## Ba(AsF6)F (P-1, No. 2), O substitutional on F, Wyck. 2i, x/a = 0.13, y/b = 0.18, z/c = 0.58
r2SCAN with HSE06 band edges results
0–0 transition energy for electron capture starting from charge state 0: 3.73 eV
E_rel (e⁻ capture at q = 0): 2.21 eV
average vibrational quantum for electron capture by a centre of charge 0: 52 meV
lower bound on the Huang–Rhys factor S for electron capture in charge state 0: 42.6
classical barrier for nonradiative electron capture in the 0 charge state: 0.26 eV
emission peak energy for radiative electron capture in charge state 0: 1.52 eV

## ordered CaHf0.5Zr0.5O3 (P21/c, No. 14), Zr vacancy defect
r2SCAN with HSE06 band edges results
(0/+) level relative to the valence band maximum: 1.49 eV
(0/+) level's depth below the conduction band minimum: 4.36 eV
(3-/0) level relative to the valence band maximum: 1.74 eV
(3-/0) level's depth below the conduction band minimum: 4.12 eV
(4-/3-) level relative to the valence band maximum: 1.88 eV
(4-/3-) level's depth below the conduction band minimum: 3.98 eV

## CuPt-ordered GaAlAs2 (R3m), Al vacancy, in the growth that favours it most
r2SCAN with HSE06 band edges results
remark: further charges may be stable
energy of defect formation with the Fermi level at the gap centre: 2.86 eV

## β-Ga2O3 (C2/m), Be on Ga's site next to Zn on Ga's site
PBE0 results
remark: the host may rearrange around Be_Ga–Zn_Ga(+1)
Eb ((Be_Ga–Zn_Ga)^+ formed from Be_Ga^0 + Zn_Ga^+, positive = bound): 0.62 eV